CuBS2 [I-42d] / r2SCAN+D3(BJ) (remark: without LO-TO splitting) / highest zone-center phonon: 665 cm⁻¹